[PBEsol] KLaSn2O6 in P4/mmm: electron effective mass m* = 0.21 m_0
[PBE] W3MoO12 in P4, -3% biaxial strain in the (001) plane, other dimensions held (remark: doubtful): electron effective mass m* = 0.27 m_0
[PBE] Ba2ZrTiO6 in Fm-3m, +1.5% uniaxial strain along [110], other dimensions held (remark: doubtful: the result may have an error that comes from the set-up or the analysis): electron effective mass m* = 0.61 m_0
[LDA] monoclinic NiP2 in C2/c, +1.6% biaxial strain in the (100) plane (remark: doubtful: the gap is so narrow that the bands may be inverted): electron effective mass m* = 0.09 m_0
[PBEsol] LiMgAlF6 in P312: electron effective mass m* = 0.56 m_0
[PBE] Tl3AsSe2S in Cm, ε_[001] = -0.8%, uniaxial: electron effective mass m* = 0.53 m_0
[mBJ] MgLaScO4 in I4mm, constrained to the MgLaLuO4 lattice: electron effective mass m* = 1.19 m_0
[PBEsol] PbZnO2 in P4/nmm, under biaxial strain of +3% in the (001) plane (remark: doubtful: the gap is so narrow that the bands may be inverted): electron effective mass m* = 0.24 m_0
[PBEsol] Mo4Se7S in Cm (remark: doubtful): electron effective mass m* = 0.51 m_0
[r²SCAN] LuVHg in Fmm2 (remark: doubtful: the gap is so narrow that the bands may be inverted): electron effective mass m* = 1.27 m_0
[r²SCAN] In4GaScN6 in Cm, constrained to the In4GaAlN6 lattice: electron effective mass m* = 0.19 m_0
[PBE+D3(BJ)] In2AlP3 in I-4m2: electron effective mass m* = 0.11 m_0